First-principles data

amorphous InGaZnO4 of low density (5.53 g/cm³), O atom (bonded to 1 In and 2 Ga; 2.89 Å from the defect) at an O vacancy (charge +2; the missing O was bonded to 2 In and 2 Ga; nearest metals In at 2.3 Å, Ga at 2.5 Å, In at 2.6 Å, Ga at 3.0 Å and Ga at 3.3 Å); HSE06 on r²SCAN geometries (remark: such values missed their lab check; a learned potential made the glass); ¹⁷O quadrupolar coupling constant C_Q: 5.81 MHz
amorphous oxide with a metal composition of In:Ga:Zn = 2:1:3, O atom (bonded to 2 In and 1 Zn; to 2 In and 2 Zn without the defect; 3.67 Å from the defect) at interstitial H (charge -1; as H on metal; nearest metals Zn at 1.6 Å, Zn at 1.7 Å, In at 2.9 Å, In at 3.1 Å and Zn at 3.3 Å); LAK on r²SCAN geometries (remark: such values missed their lab check; a learned potential made the glass; usually not the lowest form at this charge); ¹⁷O quadrupolar coupling constant C_Q: -3.07 MHz
amorphous oxide with a metal composition of In:Ga:Zn = 10:1:1, O atom (bonded to 3 In at 2.05 to 2.18 Å), defect-free quenched configuration #2; r2SCAN meta-GGA (remark: such values missed their lab check; a learned potential made the glass); ¹⁷O quadrupolar coupling constant C_Q: 3.75 MHz; EFG asymmetry parameter η: 0.33
amorphous oxide with a metal composition of In:Ga:Zn = 4:2:3, O atom (bonded to 1 In and 2 Ga; 3.37 Å from the defect) at an O vacancy (charge 0; the missing O was bonded to 2 In and 2 Ga; nearest metals Ga at 1.5 Å, Ga at 1.9 Å, In at 2.4 Å, In at 2.5 Å and Zn at 3.5 Å); LAK on r²SCAN geometries (remark: such values missed their lab check; a learned potential made the glass; it may ionize in a larger cell); ¹⁷O quadrupolar coupling constant C_Q: -4.32 MHz